Task: estimate the r²SCAN+rVV10 with HSE06 band edges result for orthorhombic Ag3AsS4(010) with a tetragonal CaMoO4(112) overlayer.
Answer: valence band lineup (film measured from the substrate) -2.27 eV and conduction band lineup (film measured from the substrate) 0.965 eV